Simulation summary

hybrid DFT (HSE06) predicts that the (110) TiTaNb2N4 surface (P4mm) (6.5 Å film) (remark: doubtful: it includes the strain energy of another functional's geometry) has an E_surf of 1.4 J/m². hybrid DFT (HSE06) gives a neutral native Eu interstitial in RbEuO2 (R-3m) (28-atom cell, from the pure elements) (remark: doubtful: it includes the strain energy of another functional's geometry) an E_f of 3.5 eV.